DFT results

* monoclinic HfO2, tantalum–indium complex (Ta_Hf–In_Hf), charge +1, spin 1/2, about C1 symmetry, nucleus: O with 2 Hf at 2.14 to 2.23 Å and 1 In at 2.20 Å, with the most spin: HSE06 hybrid DFT isotropic ¹⁷O hyperfine coupling a -46.9 MHz, axial ¹⁷O hyperfine coupling b (A∥ = a + 2b) -124 MHz, quadrupole coupling eQVzz/h of ¹⁷O -14.1 MHz, field-gradient asymmetry η 0.17, net spin on the atom (in its Voronoi cell) 0.839 electrons, net s spin on the atom (in its PAW sphere) 0.012 electrons
* α-cristobalite SiO2(101) with 4.9 single silanols per nm², F atom (in a molecule with no bond to the surface; bonded to I; F-I 1.83 Å) of intact adsorbed IF5, coverage 0.61 per nm²: HSE06 ΔSCF on r2SCAN+rVV10 geometries (remark: its lab check passed, but had no case like this; less sure, as electrons probably drifted into a level that the hole pulls down) core-level F 1s binding energy (from the vacuum level of the adsorbate-free surface, calibrated to one measured line) 692.75 eV